DFT results

Q: What does Boltzmann equation in r²SCAN give for huntite-type YGa3(BO3)4?
A: The Wigner coherence term as a fraction of the total lattice thermal conductivity at room temperature (r2SCAN, Boltzmann transport) is 12.00 %, the κ_L,max/κ_L,min at room temperature (r2SCAN, BTE) is 1.30, the r2SCAN BTE phonon thermal conductivity κ_ph in the direction of poorest heat conduction at room temperature is 4.08 W/(m·K), the r2SCAN Boltzmann-equation mean phonon linewidth relative to frequency at room temperature is 2.00 % and the κ_l,avg at room temperature (r²SCAN) is 4.49 W/(m·K).

Q: What does DFT-r2SCAN give for the (-111) surface of Li4TeO5 (P-1)?
A: The surface energy γ is 0.78 J/m^2.

Task: estimate the DFT-HSE06 result for Tb2SnS5 (Pbam) (remark: 4f levels left out).
Answer: calculated E_gap 0.92 eV

Q: What does r²SCAN+rVV10 give for Ca4MgSn3 (I4/mcm)?
A: The formation enthalpy is -0.69 eV/atom.

Q: What does DFT-r2SCAN give for Sc5GeTe5 (C2/m)?
A: The formation enthalpy is -1.34 eV/atom.

Q: What does DFT-r2SCAN give for BaIrSi (P4/nmm)?
A: The rms electron velocity at the Fermi level is 3.67 10⁵ m/s, the ω_p,a is 2.90 eV, the b-axis plasma frequency is 2.90 eV and the ω_p (E ∥ c) is 3.18 eV.

Q: What does DFT-HSE06 give for TlBiSe2 (R-3m) (remark: without spin-orbit coupling)?
A: The calculated E_gap is 0.60 eV.

Task: estimate the r²SCAN+rVV10 result for the (101) surface of Pb2B2O5 (P21/c).
Answer: surface energy γ 0.55 J/m^2